Simulation summary

MoSSe homobilayer with atomic sequence Se-Mo-S-S-Mo-Se from the bottom, on the sliding pathway from AbA BcB to AbA CaC, layers pressed together at 4 GPa, registry given from bottom to top, anions as capital letters / rev-vdW-DF2 (remark: not checked against measurements; sensitive to the choice of valence shells) / line energy of a shear domain wall in the Frenkel-Kontorova model: 1.466 eV/nm / tensile domain wall energy γDW from the Frenkel-Kontorova model: 2.352 eV/nm / tensile DW width (FK model): 3.86 nm